Crystal & Symmetry & Case & Theory & Remark & Principal ¹⁷⁷Hf hyperfine value (smallest in size) [MHz] & Principal ¹⁷⁷Hf hyperfine value (middle in size) [MHz] & Principal ¹⁷⁷Hf hyperfine value (largest in size) [MHz] \\
\hline
HfO$_2$ (hafnium oxide) & Pca2$_1$, no. 29 & Ti–F complex (Ti$_\text{Hf}$–F$_\text{O}$), charge 0, spin 1/2, on the O site with 3 Hf at a mean 2.10 Å, about C1 symmetry, nucleus: Hf with 7 O at 2.04 to 2.24 Å, 3.9 Å from the atom with the most spin & HSE06 hybrid DFT & hardly checked against measurements for such a metal; the electron may be partly the host's own; the isotropic part lacks core polarization & 3.17 & 3.24 & 4.03 \\